With MACE-MPA-0 (machine-learned potential), we obtain for Pb3Si5 (space group Pmm2) an average volume per atom of 27.5 A^3/atom.

With GGA-PBE, we obtain for a nanosheet of Cd₂PI a hole effective mass (harmonic mean over directions) of 0.129 m_e.

With GGA-PBE, we obtain for Pt₂Si₃ (space group P6₃/mmc, #194) an average volume per atom of 16.3 A^3/atom.

With PET-OMAD-S (machine-learned potential), we obtain for CdHgSTe (space group R3m, #160) (+3% biaxial strain in the (0001) plane, other dimensions held) an E_strain of 16.17 meV per atom and a mean in-plane stress (negative in compression) of 2.700 GPa.

With r2SCAN meta-GGA, we obtain for NaMgSb (space group P4/nmm, #129) (on the lattice of NaMgBi) an incompressibility of 23 GPa.

Calculations on Pb₂ZrSnO₆ (space group P4/mmm, #123) with GGA-PBE yield a lowest optical-branch frequency at the BZ center (negative for an imaginary mode) of -113.2 cm^-1.

With SCAN, we obtain for Ir₂Cu₃Al₃ (space group C2/m, #12) (remark: doubtful: it includes the strain energy of another functional's geometry) a formation energy from the elements of -0.52 eV per atom.

With WC, we obtain for Zr₃NbN₄ (space group Cmmm, #65) (+3.38% shear strain between [001] and [010]) a density of states within about 0.2 eV of the Fermi energy of 0.377 states/eV per atom.

Calculations on CdPbSe₂ (space group P4mm, #99) with r2SCAN+rVV10 yield a density of states within about 0.2 eV of the Fermi energy of 0.116 states/eV per atom.

With GGA-PBE, we obtain for InAl₃P₂As₂ (space group R3m, #160) (-0.75% biaxial strain in the (0001) plane) a me* of 0.34 m_e.

With GGA-PBE, we obtain for GeZrO₄ (space group Pban, #50) (on the lattice of HfZrO4) a me* of 0.50 m_e.

Calculations on SnGeSi₂O₈ (space group P2/m, #10) (+2.4% biaxial strain in the (001) plane) with rigid-ion Morse (force field) yield an E_strain of 15.10 meV per atom and a mean in-plane stress (negative in compression) of 10.37 GPa.

Calculations on W₃MoS₆Se₂ (space group Imm2, #44) with DFT-LDA (remark: doubtful: it includes the strain energy of another functional's geometry) yield a formation energy from the elements of -0.93 eV per atom.

Calculations on MnFe₄ (space group R-3m, #166) with MACE-MPA-0 (machine-learned potential) yield an average volume per atom of 10.7 A^3/atom.

Calculations on WNb₂ (space group P-3m1, #164) (+0.5% biaxial strain in the (0001) plane) with GGA-PBEsol (remark: doubtful) yield an avg. Fermi velocity vF of 4.992 10⁵ m/s.

Calculations on SnPbSi2O8 (space group Pm) with GGA-PBEsol yield a ⟨dNN⟩ (Pb site, 6-fold coordination) of 2.134 Å.

With r2SCAN meta-GGA, we obtain for WO₃ (space group P4/nmm, #129) a structural energy difference relative to the P21/c form of 7.87 meV per atom.

With PBE+D3(BJ), we obtain for vulcanite CuTe (space group Pmmn, #59) a density of states within about 0.2 eV of the Fermi energy of 0.354 states/eV per atom and an avg. Fermi velocity vF of 6.964 10⁵ m/s.

Calculations on In₆CS (space group P-6m2, #187) with GGA-PBEsol yield an average volume per atom of 27.2 A^3/atom.

Calculations on BiInGa₂O₆ (space group P-3m1, #164) with MACE-MPA-0 (machine-learned potential) yield a stiffness matrix element C44 of 89.65 GPa, a νH of 0.328, a polycrystalline longitudinal sound velocity of 5.687 km/s, a transverse acoustic velocity vT in polycrystalline form of 2.880 km/s and a θD from elastic constants of 410.1 K.

With PET-OMAD-S (machine-learned potential), we obtain for MgZnTe₂ (space group P-4m2, #115) (+0.8% biaxial strain in the (110) plane) an E_strain of 0.562 meV per atom and a mean in-plane stress (negative in compression) of 0.369 GPa.

Calculations on TiMoN (space group I-4m2) with r2SCAN meta-GGA yield a formation energy from the elements of -0.92 eV per atom.

With SevenNet-0 (machine-learned potential), we obtain for PNb₂VO₁₀ (space group Pm, #6) (remark: without LO-TO splitting) a highest phonon wavenumber at q = 0 (without LO–TO splitting) of 994 cm^-1.

With GGA-PBE, we obtain for NbMoAl₆ (space group P-6m2, #187) a ρ_calc of 4.644 g/cm^3, an average nearest-neighbour interatomic distance of 2.781 Å, a lattice parameter a of 5.590 Å, a lattice parameter c of 4.634 Å and a ⟨dNN⟩ (Al site, 12-fold coordination) of 2.808 Å.